First-principles data

compound	system	method	remark	centroid of the majority-spin V d resonance in the conduction band, measured from the valence band maximum [eV]	bottom edge of the V d level (majority spin) in the CB relative to the VBM [eV]	top of the spin-majority V d-derived band in the CB, measured from the VBM [eV]	occupation of the V d level in the conduction band in the majority-spin channel [%]	share on V of the majority-spin V d level in the conduction band [%]
SiGe (F-43m) with 6.25% of the Si atoms replaced by V (1.5×10²¹ cm⁻³)	ordered alloy phase, periodic dopants in the neutral charge state, undoped r2SCAN lattice vectors, spin-orbit effects omitted	HSE06 on r²SCAN geometries	not checked against measurements; its carriers are neither clearly free nor bound; the valence band edge is ill-defined	1.51	1.46	1.60	0.0	53